First-principles data

Compound; Space group; Theory; Structural energy difference relative to the P6422 form [meV per atom]
orthorhombic TaAl2; Fddd, no. 70; EAM (force field); -18.00
monoclinic AlPO4; P2_1, no. 4; r2SCAN; -2.54